At the B3LYP level, BiMnO3 (C2/c) shows a cell volume per atom of 13.1 Å³/atom.

According to DD-RSH-CAM, S vacancy in PbS (Cmcm) (remark: further charges may be stable) has a (2+/0) transition level above the valence band of 0.94 eV and a (2+/0) transition level below the conduction band of 0.61 eV.